Calculated properties

When an intermediate of the gas-phase ligand exchange Co(EtCp)2 + AlH3 → CoH(EtCp) + AlH2(EtCp) (doublet, with both the old and the new bonds) is calculated with ωB97X-D3(BJ), the Co-C distance (bond that the reaction breaks) is 2.13 Å, the Co-C Mayer bond order (bond that the reaction breaks) is 0.92, the Al-H distance (bond that the reaction breaks) is 1.72 Å, the Al-H Mayer bond order (bond that the reaction breaks) is 0.47, the Co-H distance (bond that the reaction forms) is 1.54 Å and the Co-H Mayer bond order (bond that the reaction forms) is 0.52.